First-principles data

| Compound | Space group | Case | Method | Result | measured |
|---|---|---|---|---|---|
| TcPt8 | I4/mmm | - | r²SCAN | mean atomic volume 15.2 Å³/atom | - |
| YTiSi | P4/nmm | - | r2SCAN+rVV10 | surface energy γ of the lowest-energy face in its most stable termination 0.99 J/m^2; Φ (lowest-energy face, lowest-energy termination) 2.96 eV | - |
| galena (PbS) | Fm-3m | - | r²SCAN | ρ_calc 7.45 g/cm³; E_hull (compound itself excluded from the hull) -367 meV/atom; cohesive energy E_c 3.55 eV atom⁻¹ | density = 7.61 g/cm³ (298 K), cohesive energy = 574.2 kJ/mol (standard enthalpy of atomisation at 298 K) |
| Sr4Al6WO16 | I-43m | - | r²SCAN | shear modulus of elasticity 45 GPa; modulus of elasticity 116 GPa | - |
| CrUSe4 | P21/m | - | r2SCAN+rVV10 | mean atomic volume 24.6 Å³/atom | - |
| NaAsS2 | R-3 | - | r2SCAN+rVV10 | B_0 18 GPa | - |
| Zr6Ir7Ga16 | Fm-3m | (210) surface | r²SCAN | surface energy per unit area 1.62 J/m^2 | - |
| CaAl2Br8 | C2/m | substitutional Na on the Ca site | r2SCAN+rVV10, against HSE06's band edges | acceptor level above the VBM 1.50 eV; deepest defect level measured from the nearest band edge 1.50 eV; defect PL peak position 2.51 eV; classical barrier for nonradiative carrier capture 1.29 eV | - |
| BaPd5As3 | Cmcm | (130) surface | RPBE | RPBE adsorption energy of H -0.48 eV; RPBE adsorption energy of O 0.50 eV; hydrogen adsorption energy minus oxygen adsorption energy calculated with the RPBE functional -0.98 eV | - |
| Ti3S | Cmcm | - | r²SCAN | formation energy from the elements -0.92 eV atom⁻¹ | - |
| ZrIrSi | Pnma | - | r²SCAN | B_0 215 GPa | - |
| RaAg2GeS4 | I-42m | - | r2SCAN+rVV10 | formation energy from the elements -0.91 eV atom⁻¹ | - |
| CuZnAuSiTeSe2S | P21 | - | r²SCAN | formation energy from the elements -0.35 eV atom⁻¹ | - |
| chalcopyrite CdGeAs2 | I-42d | interstitial Ag | the study of a defect (r2SCAN, against HSE06's band edges) | ΔE_f of the defect at midgap under optimal growth conditions for its formation 1.18 eV; formation energy of the interstitial with the Fermi level at midgap, referenced to the pure element 1.18 eV | - |
| Sc6Te2Se (100) surface | Pnma | - | r2SCAN+rVV10 | work function 3.77 eV | - |
| CuCdGaS3 (010) surface | Cm | - | r²SCAN | surface energy per unit area 0.44 J/m^2 | - |
| CaAu3Sn2 (201) surface | C2/m | - | r²SCAN | surface energy per unit area 0.61 J/m^2 | - |
| Ba4Lu6O13 | Iba2 | neutral vacant O site | r²SCAN | change in total cell magnetization due to one vacancy 0.00 μB | - |
| Ag2ZnSiTeS3 | Cm | - | r2SCAN+rVV10 | net magnetization 0.00 Bohr magnetons per atom | - |
| FeBi2 (100) surface | I4/mcm | - | RPBE | RPBE adsorption energy of H 0.302 eV | - |
| LaC2IO6 | C2/c | - | r2SCAN+rVV10 | ρ_calc 4.30 g/cm³; E_hull (compound itself excluded from the hull) 38 meV/atom; cohesive energy E_c 5.75 eV atom⁻¹ | - |
| Th2Ir5B4 | Fmmm | - | r²SCAN | mean atomic volume 14.3 Å³/atom | - |
| Ag6SiO4(SO4) | I41/amd | substitutional In on the Si site | r2SCAN, against HSE06's band edges | acceptor level above the VBM 0.14 eV; deepest defect level measured from the nearest band edge 0.14 eV | - |
| LaCuIn (20-21) surface | P-62m | - | r²SCAN | surface energy per unit area 1.03 J/m^2 | - |
| Ca2Mn3O8 | C2/m | face: (1 0 0) | r²SCAN | minimum surface energy among terminations of the (100) plane 1.14 J/m^2 | - |
| In2Te3 | P-3m1 | (0001) surface | r2SCAN+rVV10 | work function 5.59 eV | - |
| Sb2Si3O9 | P63/m | - | r2SCAN+rVV10 | theoretical smallest direct bandgap minus fundamental bandgap of an isolated layer 0.00 eV; monolayer ionization potential 6.66 eV; vacuum level difference across the freestanding monolayer 0.00 eV; theoretical band gap increase from bulk to freestanding monolayer 0.82 eV; 2D magnetization M_2D of a freestanding layer 0 μB per nm² | - |
| half-Heusler ZrNiSn (110) surface | F-43m | - | HSE06, as a correction to r2SCAN+rVV10 | ionization energy (HSE06) 4.50 eV; electron affinity χ calculated with HSE06 3.91 eV | - |
| Zr8N5 | P-4m2 | dilute Os impurity | r²SCAN | osmium heat of solution 2.05 eV; solution energy of Os at the solubility limit 3.06 eV; volume change per Os solute atom -7.7 Å3 | - |
| Zn2SnO4 | R-3 | - | r2SCAN+rVV10 | ρ_calc 5.82 g/cm³; E_hull (compound itself excluded from the hull) 133 meV/atom; cohesive energy E_c 4.26 eV atom⁻¹ | Zn2SnO4 (spinel, Fd-3m): density = 6.393 g/cm³ (X-ray density) |
| D03 LaMg3 | - | - | r²SCAN | ρ_calc 3.33 g/cm³; E_hull (compound itself excluded from the hull) -24 meV/atom; cohesive energy E_c 2.42 eV atom⁻¹; total density of states (TDOS) at E_F 0.47 per eV per atom | - |
| D019 MgCd3 | - | - | r²SCAN | formation energy from the elements -0.06 eV atom⁻¹ | formation enthalpy = -20.8 kJ/mol for MgCd3, or -0.0538 eV/atom (298 K) |